Simulation summary

- clean (110) surface of molybdenum, band of the antisymmetric C-H stretch of CH3 bonded to C (6 modes per cell) at the reacting site after the step SiH3(NiPr2) → SiH3* + NiPr2*, computational cell 1.1 nm² in area: r2SCAN+rVV10 (remark: the product may have lower forms) average bond length for the stretching mode 1.092 Å, longitudinal Cartesian force constant between the bonded atoms 29.9 eV/Å²
- amorphous indium gallium zinc oxide with an atomic ratio of In:Ga:Zn = 2:1:2, 28 Zn atoms, non-defective cell, melt-quench realization 7: LAK on r2SCAN geometries (remark: such values missed their lab check; a learned potential made the glass) mean absolute C_Q(⁶⁷Zn) (all sites) 19.0 MHz, magnitude of the ⁶⁷Zn quadrupole coupling constant C_Q averaged over the 23 atoms with 4 O nearest neighbors 20.0 MHz, magnitude of the ⁶⁷Zn quadrupole coupling constant C_Q averaged over the 5 atoms with 5 O nearest neighbors 14.6 MHz
- reaction Al(C2H5)2(acac)* → Al(C2H5)(acac)* + C2H5* on Al-terminated NiAl(100), acac: acetylacetonate: r2SCAN+rVV10//rev-vdW-DF2 (remark: this method puts whole depositions too far uphill) ΔEr (each adsorbed species calculated separately) -0.75 eV
- polar orthorhombic hafnium oxide [#29], F substituting for O adjacent to Ti substituting for Hf, charge +2, spin 1/2, on the O site with 3 Hf at a mean 2.10 Å, about C1 symmetry, nucleus: F with 2 Hf at 2.10 to 2.22 Å and 1 Ti at 2.47 Å, part of the defect, 2.77 Å from the atom with the most spin: DFT-HSE06 (remark: the electron may be partly the host's own) integrated spin magnetization in the atom's Voronoi volume -0.002 electrons